First-principles data

[LAK on r²SCAN geometries] InGaZnO₄ in the amorphous state, O atom (bonded to 2 In and 1 Zn; 2.76 Å from the defect) at an O vacancy (charge 0; the missing O was bonded to 1 In, 1 Ga and 2 Zn; nearest metals Zn at 1.5 Å, Ga at 2.0 Å, Zn at 2.3 Å, In at 2.9 Å and Ga at 3.3 Å) (remark: such values missed their lab check; a learned potential made the glass; the sign means little, as η is near 1): ¹⁷O QCC (C_Q) = -3.67 MHz